Relaxed structures from a DFT study of interstitial H in amorphous In-Hf-Zn oxide (In:Hf:Zn = 3:1:2)

They can include metastable forms and reference structures, such as a clean host or a free molecule. Learned potentials proposed many of the starting structures, and made any amorphous part.

A periodic cell (HHf10In30O85Zn20, charge +1), relaxed in r2SCAN:
146
Lattice="12.2939 0 0 0 12.2939 0 0 0 12.2939" pbc="T T T"
In 11.756 1.58 0.065
O 10.049 3.086 0.057
Zn 2.316 8.257 0.197
O 4.046 9.27 0.24
In 5.222 2.087 0.427
O 4.983 4.284 0.504
O 8.222 5.329 0.547
O 2.017 4.509 0.629
O 3.161 1.347 0.713
O 11.425 6.729 0.665
In 3.528 11.432 0.665
O 7.243 9.214 0.981
Zn 11.68 10.816 1.034
O 5.57 12.08 1.024
In 8.458 3.403 1.429
In 5.513 7.902 1.474
Zn 2.153 2.723 1.636
O 11.019 0.321 1.716
O 0.139 2.606 1.841
O 3.865 6.481 1.843
Zn 9.073 0.195 1.869
O 1.339 7.846 1.864
In 1.938 5.755 2.369
O 5.493 2.565 2.532
Hf 11.491 7.657 2.483
O 9.452 7.832 2.513
O 2.786 10.741 2.457
O 8.029 1.728 2.559
In 5.002 4.705 2.62
O 11.644 9.677 2.596
H 6.414 2.31 2.748
O 6.616 6.361 2.67
O 9.579 4.385 2.945
Zn 8.575 6.111 2.944
Zn 8.174 9.304 2.898
Zn 6.127 12.008 2.909
O 2.919 3.958 3.037
Zn 11.485 4.083 2.967
O 7.961 11.269 2.98
In 2.79 8.639 3.195
O 0.01 5.804 3.317
Hf 12.009 1.2 3.377
O 4.853 8.601 3.397
O 2.005 1.277 3.565
Hf 2.499 11.75 4.183
O 0.359 11.791 4.186
O 10.226 0.947 4.268
O 2.355 6.858 4.278
O 12.144 2.939 4.439
O 4.846 11.775 4.369
In 8.71 2.4 4.458
O 11.767 7.964 4.6
O 1.688 9.718 4.64
Hf 11.788 10.01 4.637
O 7.464 3.989 4.726
O 4.98 5.159 4.667
In 6.252 6.965 4.682
O 7.109 9.014 4.661
Zn 8.873 11.781 4.725
In 2.654 2.913 4.778
Zn 5.367 9.926 4.831
O 8.403 6.746 5.116
O 9.824 10.17 5.101
Hf 0.616 6.455 5.405
O 4.455 2.125 5.565
Zn 3.601 6.174 5.63
O 7.793 0.776 5.688
O 2.079 4.886 5.95
In 5.838 3.654 5.994
In 8.635 8.687 6.079
In 8.844 5.089 6.234
O 3.963 9.392 6.154
O 2.447 11.653 6.208
In 5.627 0.455 6.312
O 9.534 3.123 6.331
In 11.629 2.868 6.432
O 11.581 5.313 6.384
O 1.597 2.315 6.513
O 5.169 6.981 6.558
Hf 2.068 9.635 6.716
O 12.271 10.212 6.703
O 1.412 7.654 6.851
O 6.296 10.908 7.074
O 6.983 4.884 7.306
O 10.922 1.145 7.515
In 8.725 1.425 7.598
O 6.42 2.089 7.606
O 4.22 4.168 7.621
O 9.9 8.304 7.632
In 2.403 0.776 7.685
In 5.162 8.815 7.707
Hf 2.146 3.956 7.786
Zn 11.588 11.712 7.814
O 7.312 8.659 7.943
Zn 11.604 8.932 8.086
O 4.384 0.485 8.168
O 0.06 3.476 8.32
O 9.472 5.593 8.262
In 11.537 5.506 8.543
In 5.442 5.793 8.466
O 8.864 11.813 8.637
O 2.085 9.661 8.764
Hf 7.236 10.663 8.861
O 0.901 0.185 8.955
O 2.822 2.495 9.03
Hf 4.922 2.527 8.97
Zn 8.001 4.406 8.951
O 1.657 5.389 9.059
O 4.183 7.402 9.096
In 8.666 7.461 9.118
O 8.645 2.687 9.274
In 2.039 7.504 9.309
O 12.161 7.485 9.279
Zn 11.952 1.829 9.356
O 11.53 10.453 9.439
O 5.31 9.847 9.576
O 7.217 6.094 9.774
O 5.535 4.172 9.927
Zn 4.647 11.796 9.86
Hf 1.147 10.911 10.341
O 6.571 11.988 10.292
O 8.225 9.743 10.505
O 10.663 0.937 10.609
O 11.523 5.052 10.594
In 9.93 11.182 10.6
O 4.654 1.635 10.747
Zn 4.833 8.413 10.791
O 2.986 11.696 10.905
Zn 2.625 1.533 11.04
O 0.887 2.472 11.036
O 9.581 7.273 11.012
In 8.731 1.785 11.087
In 1.167 4.646 11.08
O 2.338 6.673 11.285
In 11.57 8.058 11.261
O 1.061 9.128 11.304
In 6.541 5.096 11.569
O 5.466 6.942 11.878
In 10.103 5.353 11.994
O 0.428 11.819 12.005
O 7.178 2.758 12.123
O 10.49 9.718 12.143
In 6.963 11.011 12.101
Zn 8.769 8.621 12.19
O 8.693 12.202 12.207
Zn 3.737 5.72 12.262

A periodic cell (HHf10In30O85Zn20, charge +1), relaxed in HSE06:
146
Lattice="12.2939 0 0 0 12.2939 0 0 0 12.2939" pbc="T T T"
In 11.755 1.585 0.072
O 10.057 3.1 0.056
Zn 2.302 8.263 0.189
O 4.038 9.269 0.242
In 5.228 2.104 0.415
O 4.989 4.293 0.487
O 8.218 5.323 0.486
O 2.006 4.537 0.628
O 11.409 6.761 0.647
O 3.179 1.353 0.729
In 3.537 11.435 0.675
O 7.234 9.223 0.98
Zn 11.668 10.821 1.028
O 5.566 12.069 1.03
In 8.471 3.429 1.42
In 5.506 7.91 1.47
Zn 2.15 2.737 1.63
O 11.017 0.327 1.713
O 0.141 2.596 1.849
O 3.882 6.468 1.847
Zn 9.064 0.223 1.874
O 1.361 7.838 1.874
In 1.962 5.759 2.381
O 5.527 2.593 2.505
Hf 11.507 7.655 2.482
O 9.473 7.85 2.539
O 2.787 10.757 2.462
O 8.056 1.775 2.566
In 5.011 4.711 2.604
O 11.664 9.669 2.596
H 6.446 2.333 2.716
O 6.622 6.376 2.667
O 9.59 4.447 2.887
Zn 8.168 9.311 2.891
Zn 6.106 11.984 2.912
O 2.929 3.958 3.038
Zn 11.481 4.093 2.976
Zn 8.586 6.143 2.955
O 7.952 11.281 2.983
In 2.788 8.652 3.198
O 0.037 5.804 3.313
Hf 12.003 1.194 3.379
O 4.842 8.618 3.378
O 1.99 1.281 3.598
Hf 2.489 11.748 4.193
O 0.358 11.781 4.183
O 10.213 0.913 4.254
O 2.377 6.867 4.278
O 12.077 2.922 4.447
O 4.847 11.765 4.388
In 8.706 2.355 4.486
O 11.792 7.957 4.596
O 1.7 9.721 4.65
Hf 11.795 9.998 4.638
O 7.489 3.955 4.75
O 5.014 5.148 4.651
In 6.269 6.956 4.677
O 7.109 8.996 4.67
Zn 8.873 11.756 4.729
In 2.687 2.908 4.775
Zn 5.358 9.909 4.845
O 8.399 6.728 5.139
O 9.829 10.144 5.109
Hf 0.645 6.453 5.407
O 4.471 2.121 5.552
Zn 3.628 6.16 5.612
O 7.811 0.76 5.72
O 2.108 4.882 5.936
In 5.842 3.641 5.988
In 8.643 8.669 6.075
In 8.81 5.057 6.235
O 3.968 9.392 6.186
O 2.435 11.65 6.219
In 5.631 0.451 6.328
O 9.542 3.114 6.336
In 11.625 2.865 6.443
O 11.644 5.315 6.416
O 1.605 2.323 6.497
O 5.195 6.978 6.54
Hf 2.07 9.634 6.731
O 12.273 10.197 6.705
O 1.439 7.647 6.856
O 6.293 10.919 7.09
O 6.964 4.873 7.297
O 10.924 1.136 7.51
In 8.742 1.408 7.614
O 6.399 2.088 7.594
O 4.213 4.168 7.624
O 9.901 8.271 7.622
In 2.395 0.788 7.676
In 5.18 8.787 7.704
Hf 2.134 3.956 7.777
Zn 11.61 11.71 7.816
O 7.329 8.669 7.947
Zn 11.59 8.929 8.098
O 4.366 0.489 8.169
O 9.468 5.559 8.248
O 0.059 3.465 8.319
In 11.53 5.498 8.549
In 5.435 5.777 8.455
O 8.841 11.821 8.667
O 2.061 9.638 8.78
Zn 7.97 4.383 8.942
Hf 7.216 10.663 8.879
O 0.914 0.182 8.952
O 2.814 2.498 9.011
Hf 4.909 2.523 8.964
O 1.651 5.373 9.073
O 4.18 7.376 9.071
In 8.667 7.423 9.085
O 8.615 2.663 9.276
In 2.037 7.48 9.285
O 12.163 7.477 9.288
Zn 11.969 1.825 9.37
O 11.515 10.463 9.444
O 5.293 9.819 9.552
O 7.204 6.1 9.751
Zn 4.61 11.765 9.843
O 5.575 4.16 9.906
O 6.513 11.961 10.306
Hf 1.131 10.911 10.354
O 8.206 9.789 10.534
O 10.663 0.95 10.619
O 11.517 5.048 10.595
In 9.917 11.206 10.598
O 4.633 1.662 10.752
Zn 4.812 8.402 10.784
O 2.975 11.686 10.928
O 9.577 7.292 10.977
Zn 2.626 1.532 11.061
In 8.747 1.814 11.101
O 0.893 2.484 11.057
In 1.154 4.654 11.085
In 11.552 8.085 11.249
O 2.344 6.691 11.267
O 1.024 9.155 11.344
In 6.529 5.113 11.553
O 5.467 6.949 11.882
In 10.103 5.381 11.985
O 0.417 11.842 11.999
O 7.188 2.747 12.14
O 10.477 9.739 12.127
In 6.968 11.032 12.11
Zn 8.754 8.644 12.157
O 8.681 12.229 12.203
Zn 3.732 5.731 12.265

A periodic cell (HHf10In30O85Zn20, charge +1), relaxed in r2SCAN:
146
Lattice="12.2939 0 0 0 12.2939 0 0 0 12.2939" pbc="T T T"
Zn 3.751 5.727 0.014
In 11.768 1.591 0.07
O 10.027 3.056 0.102
Zn 2.332 8.281 0.2
O 4.061 9.292 0.244
In 5.233 2.092 0.433
O 5.044 4.3 0.499
O 8.205 5.265 0.586
O 3.158 1.366 0.709
O 2.064 4.513 0.66
O 11.431 6.702 0.715
In 3.554 11.458 0.686
O 7.256 9.214 0.943
Zn 11.713 10.807 1.023
O 5.574 12.152 1.053
In 8.378 3.305 1.457
In 5.505 7.916 1.49
O 11.074 0.316 1.723
Zn 2.174 2.728 1.68
O 0.137 2.638 1.848
Zn 9.148 0.123 1.851
O 3.863 6.48 1.879
O 1.337 7.864 1.865
In 1.915 5.778 2.389
O 7.974 1.549 2.525
Hf 11.475 7.672 2.506
O 9.442 7.796 2.537
O 2.784 10.769 2.468
O 5.323 2.517 2.566
O 11.628 9.697 2.606
In 4.992 4.705 2.658
O 6.605 6.378 2.689
Zn 6.31 0.121 2.916
Zn 8.182 9.291 2.887
Zn 11.45 4.092 2.986
O 9.511 4.278 3.006
Zn 8.553 6.066 2.953
O 8.018 11.23 2.97
H 6.122 2.62 3.142
O 2.874 4.002 3.086
In 2.78 8.665 3.202
O 12.265 5.817 3.345
Hf 12.02 1.23 3.382
O 4.84 8.633 3.386
O 2.014 1.305 3.556
O 0.373 11.831 4.207
Hf 2.524 11.787 4.184
O 10.236 1.019 4.266
O 7.02 3.61 4.261
O 2.308 6.894 4.297
O 4.933 11.874 4.344
In 8.669 2.44 4.414
O 12.186 2.982 4.456
O 11.762 7.996 4.616
O 7.114 8.993 4.647
O 1.686 9.752 4.64
Hf 11.798 10.047 4.645
O 4.934 5.217 4.705
In 6.259 6.968 4.708
Zn 5.4 10.002 4.728
Zn 8.899 11.807 4.699
In 2.599 2.941 4.807
O 8.417 6.683 5.107
O 9.843 10.204 5.15
Hf 0.584 6.489 5.434
Zn 3.562 6.228 5.647
O 7.814 0.783 5.682
O 4.356 2.167 5.702
In 5.845 3.674 5.963
O 2.02 4.932 5.997
In 8.642 8.695 6.063
O 3.977 9.44 6.102
O 9.471 3.229 6.245
O 2.466 11.682 6.209
In 5.631 0.473 6.297
In 11.586 2.862 6.422
In 9.139 5.294 6.429
O 11.442 5.418 6.425
O 1.559 2.338 6.548
O 5.158 7.03 6.56
Hf 2.087 9.66 6.71
O 12.286 10.227 6.708
O 1.406 7.682 6.859
O 6.3 10.944 7.097
O 7.076 4.926 7.17
O 10.893 1.163 7.483
In 8.707 1.444 7.575
O 6.434 2.12 7.569
O 9.936 8.148 7.562
In 2.435 0.806 7.682
O 4.227 4.246 7.699
In 5.174 8.878 7.669
Hf 2.141 3.979 7.81
Zn 11.614 11.746 7.8
O 7.343 8.694 7.875
Zn 11.576 8.932 8.07
O 4.416 0.5 8.196
O 0.023 3.511 8.302
In 5.498 5.853 8.397
O 9.471 5.571 8.494
In 11.553 5.522 8.643
O 8.853 11.854 8.663
O 2.114 9.688 8.757
O 0.914 0.212 8.944
Hf 4.939 2.539 8.944
Zn 7.877 4.367 8.937
Hf 7.255 10.666 8.87
O 2.831 2.518 9.032
O 1.63 5.402 9.086
O 4.179 7.424 9.078
In 8.669 7.548 9.177
O 8.692 2.691 9.251
In 2.051 7.529 9.329
O 12.167 7.508 9.3
Zn 11.968 1.856 9.361
O 11.547 10.467 9.402
O 5.33 9.842 9.562
O 7.133 6.255 9.743
O 5.866 4.092 9.823
Zn 4.666 11.789 9.874
Hf 1.164 10.918 10.325
O 8.346 9.627 10.351
O 6.585 11.931 10.361
O 10.693 0.945 10.604
In 9.957 11.17 10.579
O 4.66 1.687 10.737
O 11.562 5.064 10.683
Zn 4.853 8.407 10.77
O 3.001 11.708 10.912
Zn 2.639 1.54 11.042
O 0.9 2.485 11.036
In 8.752 1.771 11.06
In 1.204 4.652 11.123
O 9.589 7.225 11.069
O 2.357 6.678 11.305
In 11.588 8.015 11.3
O 1.073 9.125 11.285
In 6.565 5.158 11.548
O 5.451 6.956 11.9
O 0.436 11.815 11.987
O 7.189 2.671 12.126
In 10.098 5.312 12.05
O 10.515 9.703 12.136
Zn 8.781 8.636 12.161
In 6.956 11.059 12.205
O 8.746 12.15 12.179

A periodic cell (HHf10In30O85Zn20, charge +1), relaxed in HSE06:
146
Lattice="12.2939 0 0 0 12.2939 0 0 0 12.2939" pbc="T T T"
Zn 3.74 5.751 0.002
In 11.772 1.582 0.072
O 10.028 3.06 0.082
Zn 2.313 8.299 0.185
O 4.035 9.317 0.22
In 5.238 2.123 0.431
O 5.043 4.329 0.454
O 8.202 5.25 0.579
O 3.18 1.395 0.724
O 2.047 4.547 0.657
O 11.421 6.7 0.709
In 3.55 11.48 0.7
O 7.243 9.231 0.935
Zn 11.71 10.805 1.016
O 5.559 12.167 1.088
In 8.391 3.256 1.441
In 5.47 7.96 1.483
O 11.072 0.317 1.721
Zn 2.163 2.755 1.671
O 0.135 2.626 1.847
Zn 9.147 0.115 1.861
O 3.857 6.486 1.87
O 1.33 7.862 1.863
In 1.918 5.793 2.394
O 7.975 1.538 2.544
O 5.379 2.645 2.535
Hf 11.474 7.665 2.51
O 9.438 7.78 2.51
O 2.72 10.82 2.453
In 4.977 4.758 2.63
O 11.622 9.685 2.611
Zn 8.518 6.044 2.658
O 6.582 6.411 2.695
Zn 6.317 0.067 2.944
O 9.505 4.291 2.924
Zn 8.152 9.257 2.906
Zn 11.436 4.1 2.994
O 8.022 11.208 2.979
H 6.158 2.685 3.137
O 2.869 4.016 3.089
In 2.741 8.698 3.187
O 12.28 5.815 3.346
O 4.774 8.771 3.27
Hf 12.019 1.229 3.381
O 1.999 1.316 3.592
O 10.227 0.992 4.248
O 0.364 11.827 4.216
Hf 2.502 11.79 4.196
O 7.073 3.6 4.311
O 2.321 6.916 4.288
In 8.68 2.407 4.434
O 4.947 11.861 4.372
O 12.127 2.967 4.462
O 11.782 7.991 4.608
O 4.977 5.196 4.694
O 7.091 8.925 4.656
O 1.686 9.763 4.651
Zn 5.384 9.955 4.72
Hf 11.795 10.037 4.65
Zn 8.905 11.788 4.706
In 2.647 2.942 4.803
In 6.401 6.839 4.774
O 8.474 6.709 5.213
O 9.839 10.177 5.162
Hf 0.606 6.487 5.437
Zn 3.602 6.235 5.601
O 7.836 0.769 5.711
O 4.38 2.157 5.688
In 5.867 3.641 5.968
O 2.049 4.942 5.99
In 8.638 8.697 6.093
O 3.972 9.424 6.119
O 9.498 3.223 6.244
O 2.459 11.678 6.225
In 5.64 0.456 6.314
In 11.592 2.83 6.432
In 9.173 5.271 6.448
O 1.583 2.348 6.531
O 11.468 5.448 6.455
O 5.194 7.012 6.543
Hf 2.086 9.659 6.724
O 12.287 10.212 6.711
O 1.42 7.678 6.867
O 6.311 10.948 7.113
O 7.077 4.917 7.158
O 10.889 1.14 7.471
In 8.716 1.419 7.589
O 6.425 2.109 7.569
O 9.921 8.191 7.613
In 5.189 8.848 7.648
In 2.44 0.817 7.678
O 4.231 4.237 7.709
Hf 2.146 3.979 7.8
Zn 11.645 11.742 7.804
O 7.335 8.692 7.88
Zn 11.58 8.931 8.102
O 4.409 0.506 8.204
O 0.027 3.5 8.288
In 5.507 5.84 8.381
O 9.476 5.565 8.503
In 11.553 5.515 8.651
O 8.811 11.874 8.72
O 2.088 9.664 8.775
O 0.932 0.214 8.94
Hf 4.939 2.54 8.949
Zn 7.871 4.351 8.923
Hf 7.231 10.646 8.896
O 2.833 2.52 9.021
O 4.177 7.396 9.049
O 1.626 5.381 9.098
O 8.684 2.672 9.244
In 8.667 7.544 9.184
In 2.054 7.501 9.297
O 12.176 7.495 9.324
Zn 11.994 1.856 9.38
O 11.544 10.488 9.412
O 5.299 9.82 9.519
O 7.124 6.268 9.736
O 5.895 4.093 9.813
Zn 4.632 11.754 9.861
O 8.361 9.606 10.329
Hf 1.15 10.92 10.342
O 6.53 11.865 10.404
O 10.699 0.945 10.613
In 9.94 11.174 10.571
O 4.659 1.715 10.747
O 11.556 5.041 10.68
Zn 4.825 8.407 10.752
O 2.99 11.716 10.932
Zn 2.65 1.546 11.054
In 8.771 1.775 11.052
O 0.907 2.495 11.054
In 1.193 4.658 11.126
O 9.585 7.217 11.077
O 2.354 6.704 11.283
In 11.571 8.022 11.306
O 1.02 9.16 11.334
In 6.551 5.2 11.533
O 5.455 6.988 11.909
In 10.103 5.309 12.043
O 0.436 11.841 11.992
O 7.204 2.633 12.133
Zn 8.771 8.66 12.143
O 10.504 9.716 12.122
O 8.737 12.155 12.173
In 6.944 11.09 12.255

A periodic cell (HHf10In30O85Zn20, charge +1), relaxed in r2SCAN:
146
Lattice="12.2939 0 0 0 12.2939 0 0 0 12.2939" pbc="T T T"
In 11.768 1.592 0.08
O 9.982 3.08 0.158
Zn 2.305 8.271 0.179
O 4.025 9.295 0.219
In 6.869 11.164 0.207
In 5.216 2.083 0.396
O 4.962 4.285 0.466
O 8.129 5.316 0.515
O 1.994 4.556 0.619
O 3.121 1.412 0.686
O 11.442 6.659 0.684
In 3.492 11.46 0.694
O 7.237 9.199 0.933
Zn 11.803 10.737 1.004
O 5.408 12.264 1.126
In 5.501 7.906 1.433
In 8.139 3.448 1.474
Zn 2.124 2.787 1.568
Zn 9.318 12.038 1.718
O 11.155 0.307 1.757
O 3.874 6.472 1.832
O 0.137 2.628 1.864
O 1.342 7.83 1.857
H 9.633 1.793 2.299
O 8.679 1.652 2.414
O 5.921 2.663 2.419
In 1.948 5.755 2.378
Hf 11.498 7.621 2.487
O 9.479 7.743 2.544
O 2.731 10.733 2.474
In 5.037 4.695 2.588
O 11.638 9.654 2.599
O 6.62 6.372 2.652
O 9.534 4.337 2.915
Zn 8.252 9.218 2.879
O 8.248 11.11 2.905
O 2.955 3.931 3.004
Zn 11.45 4.069 2.966
Zn 8.571 6.073 3.054
In 2.775 8.632 3.191
O 0.009 5.775 3.328
O 4.84 8.615 3.348
Hf 12.094 1.2 3.417
Zn 5.262 1.228 3.472
O 2.042 1.23 3.595
Hf 2.467 11.687 4.243
O 0.341 11.767 4.237
O 2.34 6.841 4.271
O 10.35 1.054 4.391
O 4.715 11.894 4.434
In 8.75 2.424 4.502
O 0.01 2.987 4.462
O 4.989 5.165 4.63
In 6.211 7.019 4.642
O 11.755 7.937 4.608
O 7.089 9.04 4.623
Zn 5.398 10.051 4.611
Zn 8.896 11.791 4.624
O 7.513 4.004 4.705
O 1.661 9.676 4.655
Hf 11.761 9.982 4.657
In 2.552 2.954 4.761
O 8.365 6.759 5.118
O 4.597 2.139 5.198
O 9.842 10.209 5.203
Hf 0.591 6.435 5.411
O 7.813 0.786 5.629
Zn 3.584 6.139 5.602
O 2.051 4.856 5.942
In 5.863 3.683 5.952
O 3.968 9.458 6.046
In 8.581 8.729 6.091
In 8.88 5.14 6.265
O 2.364 11.617 6.271
In 5.671 0.409 6.369
In 11.617 2.809 6.41
O 9.536 3.142 6.381
O 11.532 5.323 6.383
O 1.677 2.263 6.537
O 5.128 6.975 6.509
Hf 2.077 9.591 6.721
O 12.286 10.153 6.717
O 1.449 7.598 6.864
O 6.372 10.9 7.096
O 6.987 4.882 7.293
O 10.913 1.11 7.527
O 6.386 2.102 7.536
O 4.218 4.096 7.528
In 8.723 1.411 7.613
O 9.893 8.241 7.583
In 5.16 8.839 7.59
In 2.414 0.728 7.747
Hf 2.146 3.925 7.787
Zn 11.645 11.694 7.776
O 7.27 8.606 7.887
Zn 11.551 8.918 8.108
O 4.411 0.478 8.165
O 0.059 3.445 8.278
O 9.466 5.593 8.292
In 5.439 5.814 8.41
In 11.522 5.482 8.554
O 8.739 11.888 8.745
O 2.063 9.639 8.779
O 0.887 0.192 8.985
Hf 4.933 2.539 8.964
Zn 8.011 4.42 8.954
O 4.159 7.392 9.026
Hf 7.201 10.584 8.956
O 2.837 2.489 9.058
O 1.633 5.354 9.056
In 8.671 7.499 9.14
O 8.558 2.67 9.286
In 2.03 7.466 9.253
O 12.147 7.467 9.295
Zn 11.951 1.828 9.368
O 11.525 10.467 9.417
O 5.226 9.828 9.462
O 7.196 6.104 9.735
O 5.434 4.223 9.896
Zn 4.662 11.789 9.919
O 8.414 9.517 10.235
Hf 1.137 10.884 10.344
O 6.529 11.718 10.525
O 10.677 0.948 10.63
O 11.469 4.993 10.598
In 9.904 11.165 10.557
O 4.698 1.589 10.704
Zn 4.786 8.439 10.729
O 2.965 11.708 10.905
Zn 2.618 1.53 11.016
O 0.88 2.493 11.042
In 8.782 1.815 11.124
In 1.125 4.671 11.082
O 9.57 7.191 11.062
O 2.308 6.696 11.256
In 11.534 8.006 11.287
O 0.976 9.156 11.383
In 6.489 5.143 11.507
O 5.411 6.971 11.829
O 0.449 11.833 12.006
O 7.149 2.717 12.052
In 10.071 5.28 12.063
Zn 8.72 8.646 12.086
O 10.466 9.723 12.141
Zn 3.708 5.736 12.244
O 8.711 12.141 12.156

A periodic cell (HHf10In30O85Zn20, charge +1), relaxed in HSE06:
146
Lattice="12.2939 0 0 0 12.2939 0 0 0 12.2939" pbc="T T T"
In 11.77 1.586 0.075
O 10.033 3.093 0.087
In 6.854 11.137 0.108
Zn 2.302 8.266 0.176
O 4.024 9.284 0.224
In 5.242 2.065 0.418
O 5 4.286 0.454
O 8.174 5.293 0.464
O 1.998 4.572 0.611
O 3.13 1.402 0.708
O 11.442 6.7 0.657
In 3.499 11.454 0.701
O 7.227 9.209 0.902
Zn 11.789 10.747 1
O 5.415 12.217 1.034
In 8.333 3.427 1.407
In 5.492 7.91 1.439
Zn 2.132 2.796 1.562
O 11.127 0.312 1.739
Zn 9.273 12.049 1.665
O 3.893 6.45 1.838
O 0.139 2.617 1.862
O 1.365 7.826 1.866
O 5.759 2.626 2.445
In 1.969 5.763 2.382
O 8.588 1.649 2.469
Hf 11.511 7.62 2.481
O 9.495 7.739 2.55
O 2.738 10.747 2.483
H 9.553 1.626 2.572
In 5.037 4.673 2.58
O 6.622 6.383 2.647
O 11.654 9.644 2.596
O 9.548 4.351 2.909
Zn 8.253 9.215 2.867
O 8.304 11.096 2.913
O 2.928 3.942 3.016
Zn 11.463 4.073 2.986
Zn 8.569 6.077 3.044
In 2.771 8.648 3.198
O 0.03 5.779 3.317
O 4.828 8.627 3.341
Hf 12.086 1.202 3.401
Zn 5.148 1.252 3.537
O 2.03 1.231 3.616
O 0.321 11.768 4.229
O 10.314 1.09 4.32
O 2.352 6.856 4.272
Hf 2.448 11.687 4.257
In 8.688 2.411 4.55
O 0 2.972 4.474
O 4.69 11.897 4.477
O 5.001 5.169 4.615
In 6.22 7.011 4.633
O 11.767 7.933 4.601
O 7.09 9.022 4.622
Zn 5.392 10.042 4.634
Zn 8.904 11.784 4.623
O 7.487 3.995 4.744
O 1.664 9.685 4.664
Hf 11.764 9.973 4.656
In 2.515 2.964 4.761
O 8.362 6.742 5.127
O 9.851 10.198 5.219
O 4.54 2.155 5.262
Hf 0.615 6.443 5.41
Zn 3.601 6.144 5.591
O 7.838 0.771 5.679
O 2.073 4.862 5.939
In 5.822 3.694 5.968
In 8.595 8.708 6.073
O 3.966 9.461 6.08
In 8.823 5.122 6.276
O 2.341 11.622 6.285
In 5.657 0.421 6.399
In 11.615 2.844 6.422
O 9.541 3.154 6.377
O 11.593 5.322 6.409
O 1.668 2.282 6.545
O 5.15 6.976 6.499
Hf 2.074 9.597 6.736
O 12.285 10.147 6.714
O 1.461 7.603 6.865
O 6.355 10.913 7.085
O 6.961 4.881 7.301
O 10.928 1.117 7.497
O 6.346 2.115 7.525
In 8.762 1.395 7.616
O 4.211 4.133 7.567
O 9.887 8.229 7.58
In 5.165 8.817 7.594
In 2.41 0.75 7.737
Hf 2.138 3.937 7.789
Zn 11.662 11.7 7.776
O 7.28 8.62 7.858
Zn 11.544 8.916 8.105
O 4.39 0.485 8.178
O 0.056 3.453 8.289
O 9.458 5.577 8.281
In 5.438 5.812 8.424
In 11.513 5.493 8.551
O 8.764 11.871 8.722
O 2.058 9.622 8.791
Hf 7.205 10.585 8.917
O 0.901 0.192 8.98
Hf 4.923 2.545 8.976
Zn 7.984 4.411 8.955
O 4.161 7.381 9.016
O 2.835 2.504 9.051
O 1.64 5.355 9.071
In 8.662 7.5 9.119
O 8.532 2.647 9.27
In 2.033 7.457 9.252
O 12.155 7.469 9.295
Zn 11.977 1.831 9.378
O 11.53 10.47 9.414
O 5.249 9.806 9.456
O 7.196 6.128 9.735
O 5.522 4.205 9.892
Zn 4.647 11.775 9.905
O 8.404 9.53 10.222
Hf 1.137 10.891 10.351
In 9.904 11.165 10.532
O 6.527 11.744 10.453
O 10.676 0.944 10.622
O 11.493 5.006 10.584
O 4.689 1.617 10.724
Zn 4.782 8.429 10.731
O 2.968 11.694 10.919
Zn 2.633 1.529 11.046
O 9.588 7.219 11.022
In 8.786 1.801 11.095
O 0.889 2.496 11.058
In 1.133 4.671 11.08
O 2.332 6.704 11.247
In 11.536 8.044 11.268
O 0.972 9.174 11.4
In 6.5 5.169 11.52
O 5.425 6.976 11.843
In 10.096 5.335 12.012
O 0.445 11.846 11.999
O 7.2 2.652 12.124
Zn 8.722 8.663 12.059
O 10.463 9.742 12.12
O 8.691 12.127 12.11
Zn 3.721 5.73 12.254
